Computed values

TmCuPb (space group P63mc); GGA-PBEsol (remark: 4f moments left out); net magnetic moment: 0.00 μB per atom
Co6AlSi (space group P4/mmm); r²SCAN; shear modulus: 105 GPa; Young's modulus: 270 GPa